DFT results

As$_{16}$Mg$_4$MoSn$_6$Zn$_5$ [#81] was studied in r2SCAN+rVV10, where its theoretical band gap equals 0.13 eV.
The (11-20) surface of MnNi3Al4 [R-3m] was studied in r²SCAN, where its surface energy equals 1.60 J/m².
A (100) slab of ErBiS$_3$ (erbium bismuth sulfide) [#62] (slab: large) was studied in the study of adsorption in HSE06 (starting from r2SCAN+rVV10's structures), where its adsorption energy of H by HSE06 equals 0.17 eV.
The (0001) surface of ZrWGe4 [P6422] was studied in r²SCAN, where its surface energy equals 1.54 J/m².
The (021) surface of Pt3Cu2Ga2 [Ibam] was studied in r²SCAN, where its surface energy equals 1.43 J/m².
Within HSE06, KLaNiWO6 [P21/m] is found to have a largest atomic moment of 1.72 μB, a magnetisation of 0.00 T and a lead of parallel spins over the best other order of -4 meV per magnetic atom.
Within HSE06, Al$_2$Te$_3$ (aluminum telluride) [#9] is found to have a volume of 32.6 Å³ per atom.
Within r²SCAN, a (0001) slab of Ge$_3$O$_9$Sb$_2$ [#176] is found to have a surface energy of 0.22 J/m².
Sc$_5$Hf$_6$N$_{12}$ (scandium hafnium nitride) [#164] was studied in r²SCAN, where its volume equals 11.7 Å³ per atom.
Within PBEsol, B$_2$BiGaHf$_2$ [#44] is found to have a net magnetic moment of 0.00 μB per atom.
AlGeTe [R-3m] was studied in r2SCAN+rVV10, where its shear modulus equals 20 GPa and its Young's modulus equals 49 GPa.
Fe4ZnGa [C2/m] was studied in r²SCAN, where its formation energy equals -0.06 eV per atom.
As$_3$Cs$_5$O$_{10}$ [#15] was studied in r2SCAN+rVV10, where its shear modulus equals 14 GPa and its Young's modulus equals 35 GPa.
Lu$_8$O$_{11}$ (lutetium oxide) [#2] was studied in r²SCAN, where its formation energy equals -3.70 eV per atom.
Within r²SCAN, a (111) slab of TlCu$_4$Au$_3$O$_{12}$ (thallium copper gold oxide) [#204] (remark: may be polar) is found to have a surface energy of 1.37 J/m².
Within r²SCAN, HSeTh$_2$ [#129] is found to have a shear modulus of 35 GPa and a Young's modulus of 92 GPa.
Within r2SCAN+rVV10, Bi$_2$Cs$_2$O$_{12}$Ta$_2$W [#12] is found to have a volume of 16.8 Å³ per atom.
CsCuS$_3$Si [#12] was studied in PBEsol, where its density equals 3.25 g/cm³ and its energy above competing phases equals 47 meV/atom.
Within r²SCAN, the (10-11) surface of Hf3TaWSi3N [P6322] is found to have a surface energy of 2.39 J/m².
Within r²SCAN, Mo$_6$Ni$_{16}$As$_7$ (molybdenum nickel arsenide) [#225] is found to have a shear modulus of 77 GPa and a Young's modulus of 205 GPa.
A (331) slab of Cu-Al-Pb compound Cu$_{24}$Al$_7$Pb [#225] was studied in r²SCAN, where its surface energy equals 1.52 J/m².
Within r²SCAN, the (010) surface of HfTaSnB3 [Cmcm] is found to have a surface energy of 0.33 J/m².
CsCuNpS3 [Cmcm] was studied in HSE06, where its theoretical band gap equals 2.01 eV.
PbBe2(PO4)2 [P21/c] was studied in r²SCAN, where its density equals 4.48 g/cm³, its energy above competing phases equals -57 meV/atom and its cohesive energy equals 5.62 eV/atom. Measurements on PbBe2(PO4)2 (P21/c) find a density of 4.504 g/cm³ (hurlbutite type, calculated from X-ray cell, X-ray diffraction).
Within r²SCAN, the Ni-Zn-Ga compound Ni$_6$ZnGa$_5$ [#191] is found to have a theoretical band gap of 0.00 eV.
KSbS2 [R-3] was studied in HSE06, where its volume equals 31.5 Å³ per atom.
RbCu2Br3 [Pnma] was studied in r2SCAN+rVV10, where its net magnetic moment equals 0.00 μB per atom.
Mg2Ta2V2O9 [P-3c1] was studied in HSE06, where its net magnetic moment equals 0.00 μB per atom.
Within r2SCAN+rVV10, a (112) slab of HgIn$_2$SnS$_6$ (mercury indium tin sulfide) [#141] is found to have a surface energy of 0.48 J/m².
InAlN2 [Pna21] was studied in r2SCAN+rVV10, where its density equals 5.57 g/cm³, its energy above competing phases equals 10 meV/atom and its cohesive energy equals 4.90 eV/atom.
Within r2SCAN, for its lowest face, Na$_2$BaCrO$_5$ (sodium barium chromium oxide) [#140] is found to have a surface energy of 0.39 J/m².
Within r²SCAN, BaAuGe (barium gold germanide) [#194] is found to have a shear modulus of 23 GPa and a Young's modulus of 59 GPa.